Calculated properties

Formula & Space group & Functional & Remark & Effective mass of electrons [mₑ] \\
\hline
trigonal SrSc2ZrO6 & P-3m1 & LDA & - & 1.05 \\
KNaLi2Be4Sb4 & C2/m & PBEsol & - & 0.52 \\
tetragonal Sr3ZnN2O & P4/mmm & TM & doubtful & 1.56 \\
rhombohedral Ba2LiO2Br & R-3m & PBEsol & - & 0.45 \\
BaSr4Te5 & C2/m & AM05 & doubtful & 0.35 \\
monoclinic Cs2CaCd2S4 & C2/m & PBEsol & - & 0.27 \\
orthorhombic HgZn2Te3 & C222_1 & PBEsol & - & 0.04 \\
triclinic Cu2CdGeSeS3 & P1 & PBEsol & doubtful: the gap is so narrow that the bands may be inverted & 0.06 \\
monoclinic RbVOBr2Cl2 & C2 & HSE06 & doubtful: it relaxed to a cell whose proportions differ from the given one's by over 8% & 3.17 \\
tetragonal Ga2AlBN4 & P-42m & LDA & - & 0.30 \\
Sn3NO4F3 & R3 & PBEsol & - & 1.89 \\
triclinic Cu2GaAlSeS3 & P1 & PBEsol & - & 0.15 \\
rhombohedral Cd2Zn3S3Se2 & R3m & r²SCAN+D3(BJ) & - & 0.15 \\
cubic BeZn3S4 & P-43m & r2SCAN & - & 0.25 \\
Rb2NbSeBr3F2 & Fmm2 & HSE06 & - & 1.88 \\
orthorhombic Rb2LiBi & Cmcm & HSE06 & - & 0.13 \\
monoclinic LiTa3O8 & Cm & r2SCAN & doubtful & 2.37 \\
hexagonal Y2CS & P6_3/mmc & r2SCAN & - & 0.25 \\
monoclinic LaSc2F3At6 & Cm & r²SCAN+D3(BJ) & doubtful & 0.97 \\
SrBa2Br5Cl & Cm & MS1 & doubtful & 0.85 \\
tetragonal CsCuC2 & P4/mmm & r2SCAN & - & 0.44 \\
B2NP & Pmn21 & HSE06 & doubtful & 0.65 \\
hexagonal KAlSi & P-6m2 & AK13 & doubtful & 0.81 \\
monoclinic MgCd2STe2 & C2 & HSE06 & doubtful & 0.13 \\
monoclinic Ag2HfBr5Cl & Cm & rVV10 & doubtful & 0.61 \\
triclinic Si2Sb2Te3Se3 & P1 & LDA & - & 0.12 \\
monoclinic TaAlSeCl4 & C2 & r²SCAN+SOC & - & 2.53 \\
NaLiGa2Te4 & I-4 & r2SCAN & doubtful & 0.62 \\
AlVO4 & Cmcm & r²SCAN+rVV10 & doubtful & 2.37 \\
cubic Ba2MgSeO6 & Fm-3m & PBEsol & - & 0.29 \\
Cd4S3Te & P3m1 & HLE16 & - & 0.22 \\
tetragonal Cs4Li4Te3S & I4mm & rMGGAC & doubtful & 0.77 \\